RbFeF₃ [R3̄m, No. 166] by r²SCAN+rVV10 → net magnetization 0.4 μB per atom; vs experiment: RbFeF3 (phase not stated): saturation moment per atom 0.103 μB (1.46 K, weak spontaneous moment)
CsAuTe [I4/mmm, No. 139] by HSEsol → calculated minimum direct band gap 2.30 eV, theoretical density 5.10 g/cc, energy relative to competing phases 90 meV atom⁻¹
Mn₃Rh₄Sb [R3̄m, No. 166] by r²SCAN+rVV10 → formation energy -0.5 eV atom⁻¹
Cu2MgO4 [C2/c] by LDA → net magnetization 0.0 μB per atom
Mn₂RhSb₃ [P6₃22, No. 182] by r²SCAN → theoretical density 7.80 g/cc, cohesive energy Ec 3.55 eV atom⁻¹, total density of states (TDOS) at EF 0.422 per eV per atom
Li₂PbCl₆ [P3̄1c, No. 163] by r²SCAN+rVV10 → mean discharge potential against lithium with a lower cut-off of 1.5 V 3.14 V, specific capacity Q for Li at potentials ≥ 1.5 V 247 mAh/g, volume change on Li uptake down to 1.5 V 13 %
ZrFe4Al [F-43m] by r²SCAN → maximum on-site magnetic moment 2.30 μB, saturation magnetization 1.07 T, spin polarization ratio at the Fermi energy (absolute value) 23 %, energy of the lowest non-ferromagnetic order relative to the ferromagnetic state 72.4 meV per magnetic atom
CsYbBr3 [P4/mbm] by PBE → cell volume per atom 38 Å^3/atom
NaLi₂AgTa₄O₁₂ [Immm, No. 71] by r²SCAN → formation energy -2.7 eV atom⁻¹
Sr₂InTaO₆ [C2, No. 5] by r²SCAN → G 66 GPa, modulus of elasticity in tension 173 GPa
BaCu2ZrSe4 [Pma2] by HSEsol → formation energy -1.2 eV atom⁻¹
VRhPd2 [Cmcm] by r²SCAN → formation energy -0.3 eV atom⁻¹